At the r²SCAN level, Nb occupying one Hf site in a monoclinic HfO2(010) stack with Mo(110) top and bottom electrodes and extra O at an areal density of 5.6 nm⁻² (interface 2, m-HfO2 side, 10.5 Å from the electrode's surface plane, site bonded to 7 O, 9.4×10¹³ /cm²) (remark: one site in one model) shows a shortest bond length of the Nb atom, to O of 2.000 Å.